formula	space group	system	method	remark	result
TaSi2 (tantalum disilicide)	P6222, no. 180	Cl incorporated on the Si sublattice	r2SCAN meta-GGA	not checked against measurements	formation energy relative to the most stable Cl site in the extreme Ta-rich limit, where a native defect has zero formation energy 0.00 eV; formation energy relative to the most stable Cl site in the extreme Si-rich limit, where a native defect has zero formation energy 1.31 eV; relative formation energy of Cl (most stable site = 0) at chemical potentials midway between the two limits 0.00 eV
Al3Ta (tantalum trialuminide)	I4/mmm, no. 139	Cl incorporated on the Al sublattice, Al 2b site, D0_22 structure	r2SCAN meta-GGA	not checked against measurements	formation energy relative to the most stable Cl site in the extreme Al-rich limit, where a native defect has zero formation energy 2.98 eV; formation energy relative to the most stable Cl site in the extreme Ta-rich limit, where a native defect has zero formation energy 0.00 eV; relative formation energy of Cl (most stable site = 0) at chemical potentials midway between the two limits 1.33 eV
Al3Ni	Pnma, no. 62	off-center substitutional Cl at the Al site, 8d Wyckoff site of Al	GGA-PBEsol	not checked against measurements	formation energy relative to the most stable Cl site in the extreme Al-rich limit, where a native defect has zero formation energy 1.20 eV; formation energy relative to the most stable Cl site in the extreme Ni-rich limit, where a native defect has zero formation energy 0.45 eV; relative formation energy of Cl (most stable site = 0) at chemical potentials midway between the two limits 0.45 eV
Ru (ruthenium metal)	P63/mmc, no. 194	interstitial Cl	RPBE	not checked against measurements	defect formation energy relative to the lowest-energy Cl site 2.85 eV
ScSi (scandium monosilicide)	Cmcm, no. 63	interstitial Cl	RPBE	not checked against measurements	formation energy relative to the most stable Cl site in the extreme Sc-rich limit, where a native defect has zero formation energy 3.31 eV; formation energy relative to the most stable Cl site in the extreme Si-rich limit, where a native defect has zero formation energy 0.82 eV; relative formation energy of Cl (most stable site = 0) at chemical potentials midway between the two limits 1.68 eV
NbSi2	P6222	off-center Cl on Nb's site	GGA-PBEsol	not checked against measurements	formation energy relative to the most stable Cl site in the extreme Nb-rich limit, where a native defect has zero formation energy 5.40 eV; formation energy relative to the most stable Cl site in the extreme Si-rich limit, where a native defect has zero formation energy 0.00 eV; relative formation energy of Cl (most stable site = 0) at chemical potentials midway between the two limits 2.12 eV
RhSi	Pnma	Cl on Si's site	RPBE	not checked against measurements	formation energy relative to the most stable Cl site in the extreme Rh-rich limit, where a native defect has zero formation energy 0.00 eV; formation energy relative to the most stable Cl site in the extreme Si-rich limit, where a native defect has zero formation energy 1.68 eV; relative formation energy of Cl (most stable site = 0) at chemical potentials midway between the two limits 0.00 eV
CuAl	C2/m, no. 12	off-center substitutional Cl at the Cu site, Cu(4i) site with d_NN = 2.49 Å (to Al), cell angle β = 125°	GGA-PBEsol	not checked against measurements; a host atom left its site as it relaxed	formation energy relative to the most stable Cl site in the extreme Cu-rich limit, where a native defect has zero formation energy 0.43 eV; formation energy relative to the most stable Cl site in the extreme Al-rich limit, where a native defect has zero formation energy 0.26 eV; relative formation energy of Cl (most stable site = 0) at chemical potentials midway between the two limits 0.26 eV
Al5Mo	R-3c	Cl on Al's site, the 12c Al site	r2SCAN meta-GGA	not checked against measurements	formation energy relative to the most stable Cl site in the extreme Al-rich limit, where a native defect has zero formation energy 1.25 eV; formation energy relative to the most stable Cl site in the extreme Mo-rich limit, where a native defect has zero formation energy 0.20 eV; relative formation energy of Cl (most stable site = 0) at chemical potentials midway between the two limits 0.20 eV
Mo (molybdenum)	Im-3m, no. 229	interstitial Cl	RPBE	not checked against measurements; may not be converged with the cell's size	defect formation energy relative to the lowest-energy Cl site 2.84 eV
Cu3Al	Pmmn	Cl on Cu's site, the 4e Cu site, with the a axis shorter than b	GGA-PBEsol	not checked against measurements	formation energy relative to the most stable Cl site in the extreme Cu-rich limit, where a native defect has zero formation energy 0.38 eV; formation energy relative to the most stable Cl site in the extreme Al-rich limit, where a native defect has zero formation energy 0.02 eV; relative formation energy of Cl (most stable site = 0) at chemical potentials midway between the two limits 0.02 eV
Al3Zr (zirconium trialuminide)	Pm-3m, no. 221	off-center substitutional Cl at the Al site	GGA-PBEsol	not checked against measurements	formation energy relative to the most stable Cl site in the extreme Al-rich limit, where a native defect has zero formation energy 1.59 eV; formation energy relative to the most stable Cl site in the extreme Zr-rich limit, where a native defect has zero formation energy 0.00 eV; relative formation energy of Cl (most stable site = 0) at chemical potentials midway between the two limits 0.69 eV